| compound | theory | remark | result |
|---|---|---|---|
| diffusion of H along the (11-24)[1-100] symmetric tilt GB in hcp Ru | r²SCAN | this method missed its lab check | H interstitial migration barrier along [1-100] 0.74 eV; H interstitial migration barrier along [22-4-3] 0.68 eV |
| H diffusion along the fcc Cu Σ3[1-10](111) STGB | RPBE | the same calculation in r2SCAN missed its lab check | H interstitial migration barrier along [1-10] 0.31 eV; H interstitial migration barrier along [11-2] 0.31 eV |
| H diffusion along the Σ3 (111)[1-10] symmetric tilt grain boundary in fcc Ir | r²SCAN | this method missed its lab check | H interstitial migration barrier along [1-10] 0.29 eV; H interstitial migration barrier along [11-2] 0.29 eV |
| H diffusion along the Σ5(210)[001] symmetric tilt GB in bcc Nb | r²SCAN | this method missed its lab check | H interstitial migration barrier along [001] 0.19 eV; H interstitial migration barrier along [1-20] 0.27 eV |